Calculated properties

According to G0W0@ωB97X-D3(BJ)//ωB97X-D3(BJ), gaseous PEt2 (name: diethylphosphorus) (remark: not checked against measurements) has an E_B of occupied level 1 (numbered from the HOMO, degenerate levels grouped) of 8.2 eV, an E_B of occupied level 2 (numbered from the HOMO, degenerate levels grouped) of 9.4 eV, an E_B of occupied level 3 (numbered from the HOMO, degenerate levels grouped) of 9.8 eV, an E_B of occupied level 4 (numbered from the HOMO, degenerate levels grouped) of 11.1 eV, an E_B of occupied level 5 (numbered from the HOMO, degenerate levels grouped) of 12.6 eV and an E_B of occupied level 6 (numbered from the HOMO, degenerate levels grouped) of 12.9 eV. At the HSE06 on r2SCAN geometries level, an O atom (bonded to 1 In and 3 Zn; 3.96 Å from the defect) at an O vacancy holding one H (charge -1; as H on metal; the missing O was bonded to 1 In and 3 Zn; nearest metals Zn at 1.9 Å, Zn at 2.0 Å, Zn at 2.1 Å, In at 2.6 Å and Zn at 3.1 Å) in a-In-Zn-O (cation ratio In:Zn = 1:5) (remark: such values missed their lab check; a learned potential made the glass; metals trap two of the electrons, and in HSE06 such forms are almost never as stable as charge +1) shows a ¹⁷O QCC (C_Q) of 1.82 MHz. According to HSE06-D3(BJ)//r2SCAN+rVV10 with a CCSD(T) cluster correction, the reaction O-H* + Ge2H6 → O-GeH3* + GeH4 (first ligand exchange; GeH3 = germyl) on SiO₂(101) (α-cristobalite, 4.9 single silanols/nm²) (calculated in a cell of 1.63 square nanometers) (remark: r2SCAN+rVV10 missed its lab check on barriers) has an activation energy from the adsorbed state of 2.14 eV, a transition-state energy relative to the separated reactants of 1.73 eV, a reverse activation energy relative to the adsorbed products of 2.12 eV and an overall E_a (max. rise from any state to a later state, incl. desorption) of 2.14 eV. At the PBE0-D3(BJ)//ωB97X-D3(BJ) level, the gas-phase dissociative ionization e⁻ + CoEt(CO)4 → Co(CO)4 + C2H5⁺ + 2 e⁻ (remark: not checked against measurements; the double hybrid and the other functionals disagree) shows a reaction threshold energy from thermochemistry at 0 K of 9.57 eV. According to r2SCAN molecular dynamics, the recoil ejection of Hf from the surface of initially bare amorphous HfO2, then modified (added HCl: 2.5 per nm²) (kick along the outward normal to the Hf atom, which has 5 Hf-O and 2 Hf-Cl bonds to the surface and lies 1.56 Å below the highest atom, 1.19 nm² cell at 0 K, one trajectory after a recoil of 19.06 eV, the departing fragment being the kicked atoms with any ligands that hung on them, less any that have broken away) (remark: may be off, as the trajectory didn't conserve energy well; a learned potential made the glass) has a maximum force holding the departing fragment back of 7.10 eV/Å and a rise of the departing fragment at the peak restoring force of 2.16 Å. At the r2SCAN+rVV10 level, a shorted capacitor of wurtzite Al0.67Sc0.33N (0001) between Mo(110) electrodes (8 cation planes thick, ordered alloy with zigzag chains of the rarer cation, bcc Mo strained to fit the film, abrupt single-domain model, with Ta in place of the metal of the electrode's first plane at its top interface, polarized toward the top interface) (remark: not checked against measurements) shows a fraction of the bulk out-of-plane polarization retained at the center of the film of 103 %. At the ωB97M-V//ωB97X-D3(BJ) level, gaseous MoCl4(NMe2) (name: tetrachloro(dimethylamido)molybdenum) (remark: the ion is at best metastable) shows a ΔE for cation relaxation from the neutral equilibrium structure of -0.28 eV. At the PBE0-D3(BJ)/SMD//B3LYP-D4 level, hydrolytic cleavage of the germanium–oxygen bond of the SiGe model compound GeH(SiH₃)₂-OH by H2O in an aqueous medium (associative route in pure H₂O, 3 explicit waters in addition to the reactants) (remark: this method missed its lab check; the change with temperature is unreliable) shows a log10 of the Eyring rate constant per bond (s⁻¹) in pure water at 80 °C of -3.3 and a log10 of the Eyring rate constant per bond (s⁻¹) in pure water at 160 °C of -1.8. According to r²SCAN, SrF₂ (Fm-3m) (fluorite lattice, pulled along [100], free to deform laterally and in shear) has a smallest Christoffel matrix eigenvalue ρv² over all directions at 10% tensile strain of 22.4 GPa and a smallest Christoffel matrix eigenvalue ρv² over all directions at 15% tensile strain of 14.1 GPa. According to HSE06, V_O near the a-Al₂O₃/bixbyite-In₂O₃(001) interface (0.0 Å into the amorphous Al2O3 from interface 2, at a site bonded to 2 Al + 2 In, Fermi level at the VBM of bixbyite In2O3, against O2 molecules) (remark: one site in one model; includes a wider rearrangement of the stack; not converged with the cell's size; a lower structure may be missing; not checked against measurements) has an E_f (q = +2) of -0.80 eV. According to r2SCAN+rVV10, Si(OEt)4 adsorbed on bare Cu(100) (coverage 0.99 per nm², intact) has a net atoms-in-molecules (Bader) charge on the adsorbate of -0.12 e and a Φ(with adsorbate) − Φ(without adsorbate) of -1.04 eV. At the RPBE on r2SCAN geometries level, molybdenum diffusion by exchange with a vacancy in IrAl (Pm-3m) (substitutional on the Al site, paired with V_Al) (remark: not checked against measurements; activation energies built on it missed their lab check) shows a migration barrier in all three dimensions of 3.12 eV and a maximum saddle-point energy of the dopant-moving jumps, with the lowest dopant–vacancy pair as zero of 3.12 eV. According to ωB97M-V/C-PCM//B3LYP-D4, H₃PO₄ attack on cyclic SiF₂O(SiH₂O) (a molecular model of strained SiO₂) in aqueous solution with cleavage of the Si–O bond at SiF₂-O (with 3 extra explicit water molecules and 1 M etchant, via an associative route other than the lowest route identified) (remark: this method missed its lab check; rough, as a constrained structure stands in for a saddle) has an effective activation Gibbs energy at 25 °C (maximum rise above the lowest preceding minimum, reactants included) of 39.3 kJ/mol. According to HSE06 on r2SCAN geometries, an O atom (bonded to 1 In and 2 Ga at 1.79 to 2.08 Å) in a-In-Ga-O (cation ratio In:Ga = 1:2) (defect-free quenched configuration #7) (remark: such values missed their lab check; a learned potential made the glass) has a ¹⁷O QCC (C_Q) of 5.66 MHz. At the rev-vdW-DF2 level, an ordered monolayer of the phosphonic acid C12H27O3P (R-PO(OH)2 → RPO3H* + H*, R = dodecyl, H* on a surface anion) on bare β-Ga2O3(010) (remark: this kind of calculation missed its lab check; at one density or more, protons moved, so the layer isn't quite the equation's product; at one density or more, includes a rearrangement of the surface) shows a surface density that minimises the energy per adsorbed molecule (1.46, 2.91 and 4.37 compared) of 1.46 molecules/nm². According to r²SCAN, CuI (F-43m) (in shear on (111) along [11-2], other stresses relaxed) has a shear stress (true) at 42% applied shear strain of 2.27 GPa, a shear stress (true) at 45.5% applied shear strain of 2.33 GPa, a shear stress (true) at 46.4% applied shear strain of 2.35 GPa, a shear stress (true) at 47.2% applied shear strain of 2.34 GPa and a shear stress (true) at 48.1% applied shear strain of 2.31 GPa.